{"compound": "4H-silicon carbide", "system": "silicon-site vanadium paired with hydrogen at an interstitial site, polytype: 4H, defect charge: -1, total spin: 1/2, Si site: hexagonal, approx. defect point group: Cs", "method": "r2SCAN on HSE06 geometries", "total net spin on carbon atoms [electrons]": -0.04, "total net spin on hydrogen atoms [electrons]": 0.03, "total net spin on silicon atoms [electrons]": 0.08, "total net spin on vanadium atoms [electrons]": 0.94}
{"compound": "beta-Ga2O3", "space_group": "C2/m", "system": "C on O's site next to Zn on Ga's site, charge 0, spin 1/2, on the Ga site with 4 O at a mean 1.84 Å and the O site with 3 Ga at a mean 1.87 Å, about C1 symmetry", "method": "PBEsol on HSE06 geometries", "total net spin on carbon atoms [electrons]": 0.58, "total net spin on gallium atoms [electrons]": 0.05, "total net spin on oxygen atoms [electrons]": 0.26, "total net spin on zinc atoms [electrons]": 0.11}
{"compound": "diamond (carbon)", "system": "oxygen substitutional paired with a tin substitutional, -1 charge state, S = 1/2, symmetry close to C1", "method": "DD-PBE0 on HSE06 geometries", "total net spin on carbon atoms [electrons]": 0.91, "total net spin on oxygen atoms [electrons]": 0.09, "total net spin on tin atoms [electrons]": 0.01}
{"compound": "HfO2", "space_group": "Pca21", "system": "C on O's site next to Ti on Hf's site, charge -1, spin 1/2, on the O site with 3 Hf at a mean 2.10 Å, about C1 symmetry", "method": "r2SCAN on HSE06 geometries", "remark": "this charge is never the stable one; the electron may be partly the host's own", "total net spin on carbon atoms [electrons]": 0.67, "total net spin on hafnium atoms [electrons]": 0.02, "total net spin on oxygen atoms [electrons]": 0.21, "total net spin on titanium atoms [electrons]": 0.10}